Calculated properties

With r2SCAN+rVV10, we obtain for SrYScTe4 (space group #10) (at 300 K) a lattice thermal conductivity κL of an individual 100 nm crystallite along the a axis of 2.6 W/mK, a b-axis lattice thermal conductivity of a single 100 nm grain of 2.9 W/mK and a c-axis lattice thermal conductivity of a single 100 nm grain of 1.7 W/mK.
Calculations on Ga2Se2S (space group #109) (at 300 K) with r2SCAN+rVV10 yield a lattice thermal conductivity κL of an individual 100 nm crystallite along the a axis of 1.9 W/mK, a b-axis lattice thermal conductivity of a single 100 nm grain of 1.9 W/mK and a c-axis lattice thermal conductivity of a single 100 nm grain of 1.2 W/mK.
Calculations on Mn2AlCr3S8 (space group #166) (at 600 K) with DFT-r2SCAN yield a lattice thermal conductivity κL of an individual 100 nm crystallite along the a axis of 4.7 W/mK, a b-axis lattice thermal conductivity of a single 100 nm grain of 4.7 W/mK and a c-axis lattice thermal conductivity of a single 100 nm grain of 4.2 W/mK.
With r2SCAN+U, we obtain for CaNiP2O7 (space group #2) (at 300 K) a lattice thermal conductivity κL of an individual 100 nm crystallite along the a axis of 2.3 W/mK, a b-axis lattice thermal conductivity of a single 100 nm grain of 3.2 W/mK and a c-axis lattice thermal conductivity of a single 100 nm grain of 2.6 W/mK.
With r2SCAN+rVV10, we obtain for aluminium thiophosphate (space group #112) (at 300 K) a lattice thermal conductivity κL of an individual 100 nm crystallite along the a axis of 5.7 W/mK, a b-axis lattice thermal conductivity of a single 100 nm grain of 5.7 W/mK and a c-axis lattice thermal conductivity of a single 100 nm grain of 0.61 W/mK.
Calculations on Mg4MnO5 (space group #12) (at 300 K) with r2SCAN+U yield a lattice thermal conductivity κL of an individual 100 nm crystallite along the a axis of 9.5 W/mK, a b-axis lattice thermal conductivity of a single 100 nm grain of 13 W/mK and a c-axis lattice thermal conductivity of a single 100 nm grain of 8.1 W/mK.
Calculations on NaFeGe2O6 (space group #15) (at 600 K) with r2SCAN+U yield a lattice thermal conductivity κL of an individual 100 nm crystallite along the a axis of 1.6 W/mK, a b-axis lattice thermal conductivity of a single 100 nm grain of 1.7 W/mK and a c-axis lattice thermal conductivity of a single 100 nm grain of 2.3 W/mK.
With r2SCAN+U, we obtain for Ca2FeNbO6 (space group #14) (at 600 K) a lattice thermal conductivity κL of an individual 100 nm crystallite along the a axis of 2.6 W/mK, a b-axis lattice thermal conductivity of a single 100 nm grain of 2.5 W/mK and a c-axis lattice thermal conductivity of a single 100 nm grain of 2.6 W/mK.
With DFT-r2SCAN, we obtain for Nd3NbO7 (space group #62) (at 300 K) a lattice thermal conductivity κL of an individual 100 nm crystallite along the a axis of 2.4 W/mK, a b-axis lattice thermal conductivity of a single 100 nm grain of 2.0 W/mK and a c-axis lattice thermal conductivity of a single 100 nm grain of 1.8 W/mK.
Calculations on magnesium carbonate (space group #150) (at 300 K) with DFT-r2SCAN yield a lattice thermal conductivity κL of an individual 100 nm crystallite along the a axis of 8.1 W/mK, a b-axis lattice thermal conductivity of a single 100 nm grain of 8.1 W/mK and a c-axis lattice thermal conductivity of a single 100 nm grain of 6.3 W/mK.
With r2SCAN+U, we obtain for CrHfTaO6 (space group #102) (at 300 K) a lattice thermal conductivity κL of an individual 100 nm crystallite along the a axis of 6.6 W/mK, a b-axis lattice thermal conductivity of a single 100 nm grain of 6.6 W/mK and a c-axis lattice thermal conductivity of a single 100 nm grain of 6.0 W/mK.
Calculations on CuFeO(PO4) (space group #62) (at 600 K) with r2SCAN+U yield a lattice thermal conductivity κL of an individual 100 nm crystallite along the a axis of 1.5 W/mK, a b-axis lattice thermal conductivity of a single 100 nm grain of 2.7 W/mK and a c-axis lattice thermal conductivity of a single 100 nm grain of 2.5 W/mK.